Calculated properties

crystal & space group & system & measured & method & remark & result \\
\hline
cesium indium iodide CsIn2I6 & F222, no. 22 & - & - & DFT-PBE & - & net magnetization 0.00 μB/atom \\
vanadium iron boride VFeB3 & Cmcm, no. 63 & - & - & DFT-PBE & - & cell volume per atom 7.9 Å3/atom \\
calcium magnesium phosphide Ca2MgP2 & P2_1/c, no. 14 & - & - & DFT-HSE06 & - & computed minimum direct band gap 2.20 eV \\
ThCuSi & P63/mmc & - & - & DFT-r2SCAN & - & density 8.85 g/cm^3; energy relative to the most stable decomposition products -59 meV per atom; atomization energy per atom 5.51 eV/atom; Fermi-level density of states 0.81 per eV per atom \\
TlSiI3 & Pna2_1, no. 33 & - & - & DFT-HSE06 & - & computed bandgap energy 1.69 eV \\
TeBr4 & I-43m, no. 217 & - & - & DFT-HSE06 & - & computed minimum direct band gap 3.33 eV \\
CoWI5 & Ama2 & - & - & r2SCAN+U+rVV10 & - & cell volume per atom 39.2 Å3/atom \\
Cd & P-3m1, no. 164 & - & - & DFT-r2SCAN & - & net magnetization 0.00 μB/atom \\
Si3O4F4 & C2, no. 5 & - & - & DFT-r2SCAN & - & net magnetization 0.00 μB/atom \\
Ca3Cr2Si3O12 & Ia-3d, no. 230 & - & formation enthalpy -6034.6 kJ/mol, or -3.1272 eV/atom (uvarovite, 298 K) & r2SCAN+U & - & formation energy from the elements -3.15 eV/atom \\
Ni6BP2 & I4/mmm, no. 139 & - & - & DFT-r2SCAN & - & net magnetization 0.00 μB/atom \\
cesium iron fluoride CsFeF4 & I-42m, no. 121 & - & - & r2SCAN+U & - & formation energy from the elements -2.70 eV/atom \\
Ba2O(O2) & P4/mmm, no. 123 & - & - & evGW0 from r2SCAN & - & smallest direct gap from eigenvalue self-consistent GW0 3.52 eV \\
lanthanum aluminum bromide La2Al2Br & R-3m, no. 166 & - & - & DFT-PBE & - & density 4.93 g/cm^3; energy relative to the most stable decomposition products -15 meV per atom; atomization energy per atom 4.24 eV/atom; Fermi-level density of states 0.41 per eV per atom \\
EuOCl & R-3m, no. 166 & - & - & r2SCAN+rVV10 & the magnetic order is undecided & net magnetization 2.00 μB/atom \\
calcium copper iridium oxide Ca2CuIrO6 & P-1, no. 2 & - & - & DFT-r2SCAN & - & density 6.15 g/cm^3; energy relative to the most stable decomposition products 56 meV per atom; atomization energy per atom 5.02 eV/atom \\
manganese vanadium oxide Mn2V3O8 & C2/m, no. 12 & - & - & DFT-r2SCAN & - & largest site-resolved magnetic moment 4.03 μB; saturation magnetization 0.00 T; energy gain of the FM state over the most stable alternative spin configuration -4 meV per magnetic atom \\
ZnAl2S4 & Pc & - & - & r2SCAN+rVV10 & - & net magnetization 0.00 μB/atom \\
Na2LiFe2O5 & P1 & - & - & DFT-r2SCAN & - & density 3.39 g/cm^3; energy relative to the most stable decomposition products 96 meV per atom; atomization energy per atom 4.43 eV/atom \\
magnesium beryllium sulfide MgBe4S5 & I-4, no. 82 & compare: mixture & - & PBEsol against the same mixture & - & PBEsol energy relative to the mixture of competing phases 54 meV per atom \\
cesium sodium oxide CsNaO & P4/nmm, no. 129 & - & - & DFT-HSE06 & - & computed minimum direct band gap 3.09 eV \\
Fe2O(AsO4) & Pnnm & - & - & r2SCAN+U & - & largest site-resolved magnetic moment 3.87 μB; saturation magnetization 0.00 T; energy gain of the FM state over the most stable alternative spin configuration -74 meV per magnetic atom \\
scandium palladium germanide ScPdGe & P-62m, no. 189 & - & - & DFT-r2SCAN & - & modulus of rigidity 60 GPa; tensile modulus 156 GPa \\
calcium manganese oxide CaMn6O12 & P-1, no. 2 & - & - & r2SCAN+U & - & cell volume per atom 13.6 Å3/atom \\
Na2LiSn intermetallic & P6_3/mmc, no. 194 & - & - & DFT-r2SCAN & the magnetic order is undecided & largest site-resolved magnetic moment 0.05 μB; saturation magnetization 0.02 T; unsigned degree of spin polarisation at EF 30 % \\
RbCuSb2Te4 & P2_1/m, no. 11 & - & - & r2SCAN+rVV10 & - & formation energy from the elements -0.31 eV/atom \\
titanium cobalt silicide Ti2Co3Si & P6_3/mmc, no. 194 & - & - & DFT-r2SCAN & - & largest site-resolved magnetic moment 0.10 μB; saturation magnetization 0.02 T; unsigned degree of spin polarisation at EF 10 %; energy gain of the FM state over the most stable alternative spin configuration 0.0 meV per magnetic atom \\
CuAu3 intermetallic & Pmmn, no. 59 & - & - & DFT-r2SCAN & - & modulus of rigidity 22 GPa; tensile modulus 63 GPa \\
ZnNi2(BO3)2 & Pnnm, no. 58 & - & - & r2SCAN+U & - & computed bandgap energy 3.81 eV \\
rubidium manganese oxide RbMnO4 & I4_1/a, no. 88 & - & - & DFT-r2SCAN & - & formation energy from the elements -1.57 eV/atom \\
niobium iron phosphide NbFeP & Pnma, no. 62 & - & - & DFT-PBE & - & cell volume per atom 12.8 Å3/atom \\
rubidium chromium fluoride Rb2CrF6 & C2/m, no. 12 & - & - & a search for the first decomposition (r2SCAN+rVV10), in part estimated by learned potentials & - & F2 release energy 4.38 eV per molecule; first-step weight loss due to F2 release 5.6 % \\